Formula & System & Functional & Remark & Average effective coordination number of Dy & Mean Dy–ligand bond length [Å] & Average Bader charge on the dysprosium atoms [e] & Nearest-neighbor Dy–Dy distance [Å] & Minimum distance between Dy and the oxygen vacancy [Å] & Mean bond-vector change far from the dopant atoms [Å] \\
\hline
free-standing ZrO$_2$ slab (parent phase: polar orthorhombic Pca21, orientation: (001), cation layers: 6) & polar axis ∥ c, per 1×2 cell of 53 Å²: 2 OH⁻ on the positive face, 2 H⁺ on the negative face, 2 Dy-for-Zr substitutions, 1 O vacancy, with Dy in the surface cation layer at the negative end of the polarization & r²SCAN+rVV10 & not checked against measurements & 5.35 & 2.234 & 2.12 & 5.24 & 1.94 & 0.01 \\
free-standing rutile (P42/mnm) TiO$_2$(110) slab with 6 cation layers & Dy-doped on Ti sites in a 2×1 cell, 2 Dy and 1 O vacancy per 38 Å² cell, bare, dopants in the outermost cation layer & r²SCAN+rVV10 & not checked against measurements; includes a lasting rearrangement of the host & 6.25 & 2.285 & 2.12 & 3.17 & 1.46 & 0.03 \\